First-principles data

Compound & System & Functional & Remark & Result \\
\hline
heavily Sc-doped GaN (P6₃mc) at a doping level of 6.1×10²⁰ cm⁻³ (1.39% of Ga replaced) & regularly spaced neutral dopants, constrained to the pristine r2SCAN cell, no SO coupling & DFT-r2SCAN & not checked against measurements & folding-corrected conduction band slope dE/dk relative to the undoped band's, at the energy one electron per dopant would fill up to 0.99; retained spectral weight (unfolded conduction band, at the level for 1 electron/dopant) 99 %; Sc contribution to the conduction band at the energy reached by filling it with one electron per dopant 0.5 %; projected weight of the undoped conduction band on the atom to be replaced, at the level one electron per dopant would reach 0.5 % \\
SiGe:Zn (F-43m, N_Zn = 7.3×10²⁰ cm⁻³, 3.12% of Si sites) & ordered alloy, periodically repeated neutral dopants, lattice constants fixed at the undoped r2SCAN values, no SOC & HSE06 on r2SCAN geometries & not checked against measurements; the band is ill-defined at some k-points; the mass is rough, as the band is strongly mixed & Fermi velocity relative to that of the undoped band, corrected for supercell zone folding 0.97 \\
AlP (F-43m) with Zn on 3.12% of the Al sites (7.6×10²⁰ cm⁻³) & periodic array of neutral dopants, at the undoped r2SCAN lattice, no spin-orbit coupling & DFT-r2SCAN & not checked against measurements & Fermi velocity relative to that of the undoped band, corrected for supercell zone folding 0.98; Bloch character of the unfolded band at the Fermi energy 80 %; site-projected band weight on Zn (Fermi surface) 4.9 %; projected weight of the undoped band on the atom to be replaced, at the Fermi surface 0.5 % \\